Calculated properties

Compound & System & Functional & Remark & Result \\
\hline
non-crystalline In–Ga–Zn oxide with [In]:[Ga]:[Zn] = 3:2:1 & In atom (bonded to 5 O; to 6 O without the defect; 3.85 Å from the defect) at interstitial H (charge +1; as a hydroxyl; nearest metals Ga at 2.3 Å, Zn at 2.5 Å, Ga at 2.7 Å, In at 2.7 Å and Ga at 3.0 Å) & LAK on r2SCAN geometries & such values missed their lab check, which had only other elements; a learned potential made the glass & ¹¹⁵In NMR quadrupolar coupling parameter C_Q 141 MHz \\
amorphous In-Zn oxide (In:Zn = 5:1) & In atom (bonded to 6 O; 2.73 Å from the defect) at interstitial H (charge -1; as a hydroxyl; nearest metals In at 2.6 Å, In at 2.7 Å, In at 2.7 Å, In at 3.0 Å and In at 3.1 Å) & LAK on r2SCAN geometries & such values missed their lab check, which had only other elements; a learned potential made the glass; it may ionize in a larger cell; metals trap two of the electrons, and in HSE06 such forms are almost never as stable as charge +1; includes a lasting rearrangement of the glass & ¹¹⁵In NMR quadrupolar coupling parameter C_Q -152 MHz \\
amorphous In-Ga-Zn oxide (In:Ga:Zn = 10:1:1) & In atom (bonded to 6 O at 2.07 to 2.46 Å) (the higher in coupling of 2 such), defect-free, quenched sample 7 & LAK on r2SCAN geometries & such values missed their lab check, which had only other elements; a learned potential made the glass & ¹¹⁵In NMR quadrupolar coupling parameter C_Q -260 MHz \\
amorphous In-Ga-Zn oxide (In:Ga:Zn = 3:1:1) & In atom (bonded to 6 O at 2.10 to 2.33 Å), defect-free, quenched sample 8 & LAK on r2SCAN geometries & such values missed their lab check, which had only other elements; a learned potential made the glass; the sign means little, as η is near 1 & ¹¹⁵In NMR quadrupolar coupling parameter C_Q -229 MHz \\
amorphous oxide of In and Ga in the atomic ratio 3:1 & In atom (bonded to 5 O and 1 H; to 5 O without the defect; 1.96 Å from the defect) at an O vacancy holding two H (charge +2; as one H on metal and a hydroxyl; the missing O was bonded to 3 In and 1 Ga; nearest metals Ga at 2.0 Å, In at 2.1 Å, In at 2.2 Å, In at 2.4 Å and In at 3.6 Å) & r2SCAN & such values missed their lab check, which had only other elements; a learned potential made the glass; the sign means little, as η is near 1 & ¹¹⁵In NMR quadrupolar coupling parameter C_Q -245 MHz; quadrupolar asymmetry parameter ηQ 0.95 \\
non-crystalline In–Ga–Zn oxide with [In]:[Ga]:[Zn] = 5:1:3 & In atom (bonded to 5 O; to 6 O without the defect; 3.87 Å from the defect) at an O vacancy (charge +2; the missing O was bonded to 2 In and 2 Zn; nearest metals In at 2.1 Å, Zn at 2.4 Å, In at 2.5 Å, Zn at 2.7 Å and Zn at 2.9 Å) & r2SCAN & such values missed their lab check, which had only other elements; a learned potential made the glass; includes a lasting rearrangement of the glass & ¹¹⁵In NMR quadrupolar coupling parameter C_Q 194 MHz; quadrupolar asymmetry parameter ηQ 0.28 \\
non-crystalline In–Ga–Zn oxide with [In]:[Ga]:[Zn] = 1:3:2 & In atom (bonded to 6 O; 2.78 Å from the defect) at an O vacancy (charge +2; the missing O was bonded to 1 In, 2 Ga and 1 Zn; nearest metals In at 2.1 Å, Zn at 2.3 Å, Ga at 2.4 Å, Ga at 2.4 Å and In at 2.8 Å) & r2SCAN & such values missed their lab check, which had only other elements; a learned potential made the glass & ¹¹⁵In NMR quadrupolar coupling parameter C_Q 304 MHz; quadrupolar asymmetry parameter ηQ 0.58 \\
non-crystalline In–Ga–Zn oxide with [In]:[Ga]:[Zn] = 2:1:1 & In atom (bonded to 5 O and 1 H; to 6 O without the defect; 2.14 Å from the defect) at an O vacancy holding one H (charge +1; as H on metal; the missing O was bonded to 1 In and 2 Ga; nearest metals Ga at 1.7 Å, Ga at 2.2 Å, In at 2.3 Å, In at 3.0 Å and Zn at 3.4 Å) & LAK on r2SCAN geometries & such values missed their lab check, which had only other elements; a learned potential made the glass & ¹¹⁵In NMR quadrupolar coupling parameter C_Q -212 MHz \\
amorphous oxide of In and Ga in the atomic ratio 1:2 & In atom (bonded to 5 O at 2.09 to 2.20 Å), melt-quench model no. 7, without defects & r2SCAN with semicore states & such values missed their lab check, which had only other elements; a learned potential made the glass & ¹¹⁵In NMR quadrupolar coupling parameter C_Q -59 MHz \\
amorphous oxide of In and Ga in the atomic ratio 2:1 & In atom (bonded to 5 O and 1 H; to 6 O without the defect; 1.97 Å from the defect) at an O vacancy holding one H (charge +1; as H on metal; the missing O was bonded to 4 In; nearest metals In at 2.2 Å, In at 2.2 Å, In at 2.5 Å, In at 2.6 Å and Ga at 3.6 Å) & LAK on r2SCAN geometries & such values missed their lab check, which had only other elements; a learned potential made the glass & ¹¹⁵In NMR quadrupolar coupling parameter C_Q -95 MHz \\
In2O3 with an amorphous structure & In atom (bonded to 5 O; to 6 O without the defect; 3.42 Å from the defect) at interstitial H (charge -1; as a hydroxyl; nearest metals In at 2.5 Å, In at 2.7 Å, In at 2.8 Å, In at 2.9 Å and In at 2.9 Å) & HSE06 on r2SCAN geometries & such values missed their lab check, which had only other elements; a learned potential made the glass; it may ionize in a larger cell; metals trap two of the electrons, and in HSE06 such forms are almost never as stable as charge +1; includes a lasting rearrangement of the glass; the sign means little, as η is near 1 & ¹¹⁵In NMR quadrupolar coupling parameter C_Q -194 MHz \\
amorphous In-Ga-Zn oxide (In:Ga:Zn = 2:3:1) & In atom (with a share of the trapped electrons; neighbours O at 2.12, 2.13, 2.15 and 2.16 Å; nearest metal In at 2.84 Å; 2.08 Å from the defect) at an O vacancy (charge 0; the missing O was bonded to 3 In; nearest metals In at 1.4 Å, In at 2.1 Å, In at 2.2 Å, Ga at 3.1 Å and Zn at 3.3 Å) & HSE06 on r2SCAN geometries & such values missed their lab check, which had only other elements; a learned potential made the glass & ¹¹⁵In NMR quadrupolar coupling parameter C_Q -173 MHz; quadrupolar asymmetry parameter ηQ 0.75 \\
amorphous oxide of In and Ga in the atomic ratio 1:1 & In atom (bonded to 5 O; 2.13 Å from the defect) at an O vacancy (charge +2; the missing O was bonded to 2 In and 1 Ga; nearest metals In at 2.1 Å, In at 2.7 Å, Ga at 3.0 Å, Ga at 3.0 Å and Ga at 3.2 Å) & HSE06 on r2SCAN geometries & such values missed their lab check, which had only other elements; a learned potential made the glass; includes a lasting rearrangement of the glass & ¹¹⁵In NMR quadrupolar coupling parameter C_Q 341 MHz \\
amorphous oxide of In and Zn in the atomic ratio 2:1 & In atom (bonded to 5 O; to 4 O without the defect; 3.18 Å from the defect) at an O vacancy (charge +2; the missing O was bonded to 3 In; nearest metals In at 2.4 Å, In at 2.5 Å, Zn at 2.8 Å, In at 3.2 Å and In at 3.4 Å) & LAK on r2SCAN geometries & such values missed their lab check, which had only other elements; a learned potential made the glass & ¹¹⁵In NMR quadrupolar coupling parameter C_Q 286 MHz \\
non-crystalline In–Ga–Zn oxide with [In]:[Ga]:[Zn] = 4:1:1 & In atom (bonded to 6 O at 2.15 to 2.25 Å), melt-quench model no. 7, without defects & r2SCAN with semicore states & such values missed their lab check, which had only other elements; a learned potential made the glass & ¹¹⁵In NMR quadrupolar coupling parameter C_Q 176 MHz \\
low-density a-InGaZnO4 (ρ = 5.53 g/cm³) & In atom (bonded to 5 O and 1 H; to 6 O without the defect; 2.10 Å from the defect) at an O vacancy with one H 2.6 Å away (charge -1; as H on metal; the missing O was bonded to 2 In and 1 Zn; the metals nearest to the vacant site are In at 1.5 Å, In at 1.9 Å, Zn at 3.3 Å, Zn at 3.4 Å and Zn at 3.5 Å) & r2SCAN & such values missed their lab check, which had only other elements; a learned potential made the glass; the structure isn't a minimum in HSE06; metals trap two of the electrons, and in HSE06 such forms are almost never as stable as charge +1 & ¹¹⁵In NMR quadrupolar coupling parameter C_Q 147 MHz; quadrupolar asymmetry parameter ηQ 0.84 \\
amorphous oxide of In and Zn in the atomic ratio 1:1 & In atom (bonded to 4 O; to 5 O without the defect; 2.21 Å from the defect) at an O vacancy (charge +2; the missing O was bonded to 4 In; nearest metals In at 2.2 Å, In at 2.3 Å, In at 2.4 Å, In at 2.8 Å and Zn at 3.2 Å) & r2SCAN & such values missed their lab check, which had only other elements; a learned potential made the glass & ¹¹⁵In NMR quadrupolar coupling parameter C_Q -286 MHz; quadrupolar asymmetry parameter ηQ 0.18 \\
non-crystalline In–Ga–Zn oxide with [In]:[Ga]:[Zn] = 2:1:3 & In atom (bonded to 5 O; 2.92 Å from the defect) at interstitial H (charge -1; as a hydroxyl; nearest metals Zn at 2.5 Å, Ga at 2.7 Å, Zn at 2.7 Å, In at 2.9 Å and In at 2.9 Å) & HSE06 on r2SCAN geometries & such values missed their lab check, which had only other elements; a learned potential made the glass; it may ionize in a larger cell; metals trap two of the electrons, and in HSE06 such forms are almost never as stable as charge +1; includes a lasting rearrangement of the glass & ¹¹⁵In NMR quadrupolar coupling parameter C_Q 327 MHz \\
amorphous In-Ga-Zn oxide (In:Ga:Zn = 1:2:1) & In atom (bonded to 6 O at 2.11 to 2.32 Å), defect-free, quenched sample 6 & r2SCAN with semicore states & such values missed their lab check, which had only other elements; a learned potential made the glass & ¹¹⁵In NMR quadrupolar coupling parameter C_Q -221 MHz \\
amorphous In-Zn oxide (In:Zn = 1:2) & In atom (neighbours O at 2.10, 2.10, 2.12, 2.23 and 2.24 Å; nearest metal Zn at 2.98 Å; 2.97 Å from the defect) at an O vacancy (charge +2; the missing O was bonded to 2 In and 2 Zn; nearest metals Zn at 2.2 Å, Zn at 2.7 Å, In at 2.8 Å, In at 3.0 Å and Zn at 3.1 Å) & r2SCAN & such values missed their lab check, which had only other elements; a learned potential made the glass & ¹¹⁵In NMR quadrupolar coupling parameter C_Q 315 MHz; quadrupolar asymmetry parameter ηQ 0.65 \\
amorphous In-Ga-Zn oxide (In:Ga:Zn = 4:2:3) & In atom (bonded to 5 O; 3.78 Å from the defect) at an O vacancy with one H 3.4 Å away (charge -1; as H on metal; the missing O was bonded to 1 In, 1 Ga and 2 Zn; the metals nearest to the vacant site are In at 1.4 Å, In at 2.1 Å, In at 2.1 Å, Zn at 3.0 Å and Ga at 3.4 Å) & HSE06 on r2SCAN geometries & such values missed their lab check, which had only other elements; a learned potential made the glass; metals trap two of the electrons, and in HSE06 such forms are almost never as stable as charge +1 & ¹¹⁵In NMR quadrupolar coupling parameter C_Q -195 MHz \\